DFT results

Within r²SCAN+rVV10, SiBr4 adsorbed on bare RuAl(110) (coverage 1.00 per nm², reacted: split into SiBr (on Ru), 2 × Br (on Al and Ru) and Br (on Ru), 3 Br-Si bonds opened) (remark: this method missed its lab check; other products may be lower) is found to have a reactive adsorption energy from the gas (negative if exothermic) of -5.27 eV. A Hf atom (bonded to 7 O at 2.02 to 2.32 Å; 3.1 Å from the defect's centre; 3.1 Å into the amorphous HfO2 from the electrode's outer plane) at Al on N's site (0.7 Å outside the electrode's outer plane) in a stack of TiN(001)/amorphous HfO₂/TiN(001) with an excess of 5.2 O atoms nm⁻² was studied in r²SCAN ΔSCF (remark: atoms' shifts narrowly missed their lab check; one small model of the interface; the stack has a lower, rebuilt form; includes a wider rearrangement of the stack; atoms move off their sites; the oxide's binding energies are probably too high), where its E_B^F(Hf 4f, solid) − E_B^V(Hf 4f, HfF₄ gas) equals -8.58 eV. Within transition-state theory on rev-vdW-DF2//r²SCAN+rVV10, MoO2Cl2 adsorbed on a full inhibitor layer of acetic acid (bound by AcOH + OH* → C2H3O2* + H2O; 5.7 per nm²), less one molecule per cell, on wurtzite CoO(0001) with 5.7 bridging OH per nm² (a model of cobalt's native oxide) (1.40 nm² cell, gas at 10 Pa) (remark: not checked against measurements; this method nearly closes the oxide's gap; with estimated vibrations) is found to have a lg θ_eq for molecular adsorption at 400 °C, with no reactions considered of -1.1. Within LAK on r²SCAN geometries, an O atom (bonded to 3 Ga; 2.59 Å from the defect) at an O vacancy (charge 0; the missing O was bonded to 3 Ga; nearest metals Ga at 1.6 Å, Ga at 1.6 Å, Ga at 2.4 Å, Ga at 3.2 Å and Zn at 3.4 Å) in amorphous In-Ga-Zn oxide (In:Ga:Zn = 1:2:1) (remark: such values missed their lab check; a learned potential made the glass) is found to have a ¹⁷O quadrupole coupling C_Q (eQV_zz/h) of 4.71 MHz.